transition-state theory on rev-vdW-DF2//r2SCAN+rVV10 predicts that isopropoxodimethylaluminium adsorbed on a full inhibitor layer of (dimethylamino)trimethylsilane (bound by SiMe3(NMe2) → SiC5H14N* + ½ H2; 1.9 per nm²) on clean Ru(0001) (A = 1.57 nm² per cell) (remark: not checked against measurements; the inhibitors move aside, over an unknown barrier; with estimated vibrations) has an Arrhenius E_a for molecular desorption at 250 °C of 0.83 eV, a log10 of the rate constant for non-dissociative desorption in s⁻¹ at 150 °C of 9.7, a log10 of the rate constant for non-dissociative desorption in s⁻¹ at 250 °C of 11.6 and a log10 of the rate constant for non-dissociative desorption in s⁻¹ at 350 °C of 12.9.
r2SCAN ΔSCF on r2SCAN+rVV10 geometries predicts that a surface Cl atom (bonded to Ga; 0.2 Å below the surface's top heavy atom; one of 3 alike) of (0001)-oriented GaN with three-quarters of a monolayer of chlorine atoms, referenced to the topmost gallium layer (remark: its lab check passed, but had no case like this; the slab has an unscreened polarization field) has a Cl 2p3/2 CEBE (vs. vacuum, calibrated to one measured line) of 204.82 eV.
DFT (r2SCAN) predicts that an O atom (bonded to 1 In and 1 Ga; 3.37 Å from the defect) at interstitial H (charge -1; as H on metal; nearest metals Zn at 1.7 Å, Zn at 1.7 Å, Ga at 2.8 Å, Zn at 3.4 Å and Ga at 3.5 Å) in am-InGaZnO4 (remark: such values missed their lab check; a learned potential made the glass; usually not the lowest form at this charge; includes a lasting rearrangement of the glass) has a ¹⁷O C_Q of -5.67 MHz and an electric field gradient asymmetry parameter of 0.53.
transition-state theory on ωB97M-V//r2SCAN+rVV10 gives the etch step (*O)2Si(OH)2 + H2O(g) → (*O)Si(OH)3 + *OH (H2O breaking the Si-O back bond) on OH-terminated a-SiO2, 4.1 OH/nm² (one Si at the site coordinated before the step to O at 1.60, 1.63, 1.64 and 1.64 Å, 1.45 nm² simulation cell) (remark: r2SCAN+rVV10 missed its lab check on barriers; a higher saddle may lie on the way; one patch of a glass that a learned potential made; one site of one small amorphous model; the surface is metastable, as it has a lower form) a log10 of the rate per empty site in s⁻¹ for gas-phase reactant at 1 Torr crossing the barrier at 25 °C of -11.1, a log10 of the rate per empty site in s⁻¹ for gas-phase reactant at 1 Torr crossing the barrier at 250 °C of -5.6, a log10 of the rate per empty site in s⁻¹ for gas-phase reactant at 1 Torr crossing the barrier at 600 °C of -2.5, a log10 of the first-order rate constant in s⁻¹ for reaction of the adsorbed reactant at 25 °C of -9.7, a log10 of the first-order rate constant in s⁻¹ for reaction of the adsorbed reactant at 250 °C of -0.4 and a log10 of the first-order rate constant in s⁻¹ for reaction of the adsorbed reactant at 600 °C of 4.5.
HSE06-D3(BJ)//r2SCAN+rVV10 gives the reaction O-H* + MoO2Cl2 → O-MoO2Cl* + HCl at a full inhibitor layer of (dimethylamino)trimethylsilane (bound by SiMe3(NMe2) + H* → SiC3H9* + C2H7N; 2.5 per nm²) on amorphous HfO2 film surface with an areal OH density of 6.7/nm² (A = 1.19 nm² per cell) (remark: not checked against measurements; one patch of a glass that a learned potential made) an energy of the separated products relative to the separated reactants of -0.64 eV.
harmonic transition-state theory on RPBE//rev-vdW-DF2 gives the surface reaction CH2CCHCH* + O* ⟶ CH2CCHC* + OH* on the Ir(111) slab a log10(k_f/s⁻¹) at 200 °C, per site at unit coverages of -0.1, a log10(k_f/s⁻¹) at 300 °C, per site at unit coverages of 2.2, a log10(k_f/s⁻¹) at 400 °C, per site at unit coverages of 3.8 and a 300 °C reverse rate constant per site at unit coverages, log10(k/s⁻¹) of 4.2.
HSE06+rVV10 on r2SCAN+rVV10 geometries gives single Bi atom on freestanding graphene with an alternating N/O-substituted divacancy of 4 rim atoms (remark: the same calculation in r2SCAN+rVV10 missed its lab check; may not be converged; the highest hop lies on one face, not in the crossing) an energy at the penetration transition state, referenced to the free atom of 1.42 eV and an energy relative to an adatom on the pristine sheet at the transition state for passing through of 1.62 eV.
DD-PBE0 on HSE06 geometries predicts that Cd on Si's site in diamond cubic Si (space group Fd-3m) (charge -1, spin 1/2, about Cs symmetry, nucleus: Cd with 4 Si at 2.48 to 2.61 Å, part of the defect, 2.61 Å from the atom with the most spin) (remark: sensitive to the k-mesh) has a net spin within the atom's Voronoi cell of 0.113 electrons.
ωB97M-V/C-PCM//B3LYP-D4 gives the aqueous reaction H2O + H10N6OSi4 (SMILES O[Si]12N[SiH]3N[SiH](N[SiH](N3)N1)N2) → H12N6O2Si4 (SMILES N[SiH]1N[SiH]2N[SiH](N1)N[Si](O)(O)N2) (undissociated molecules at 1 mol/L in pure water, no explicit solvent) (remark: checked against only a few measurements) a change in Gibbs energy on reaction at 25 °C of -86.7 kJ/mol.
TASK on r2SCAN geometries gives F-43m InAs with [Cd_In] = 1.1×10²¹ cm⁻³ (6.25% of In sites) (neutral dopants in a periodic supercell, lattice constants fixed at the undoped r2SCAN+rVV10 values, without SOC) (remark: not checked against measurements) a band velocity at the Fermi surface normalized to the undoped band's (corrected for the dopant array's band folding) of 0.99, a spectral weight of the band crossing E_F after unfolding of 87 %, a contribution of cadmium orbitals to the band on the Fermi surface (FS) of 4.5 % and a fraction of the band on the replaced host atom prior to doping, at the Fermi surface of 1.6 %.
ωB97X-D3(BJ) predicts that the gas-phase oxidative addition Rh(C2H4)Cp + SiH4 → RhH(C2H4)(SiH3)Cp has a d(Si–H) of the broken bond in the product of 2.15 Å, a Mayer bond order (MBO) of the cleaved Si–H bond in the product of 0.21, a r(Rh–Si) for the bond formed in the product of 2.29 Å, a MBO of the newly formed Rh–Si bond in the product of 0.84, a r(Rh–H) for the bond formed in the product of 1.55 Å and a MBO of the newly formed Rh–H bond in the product of 0.71.
CCSD(T)//ωB97X-D3(BJ) predicts that the gas-phase dissociative ionization e⁻ + dmbd → CH3CCH2⁺ + CH3CCH2 + 2 e⁻ (parent molecule: 2,3-dimethyl-1,3-butadiene) has a minimum energy thermochemically required for the reaction at 0 K of 12.23 eV.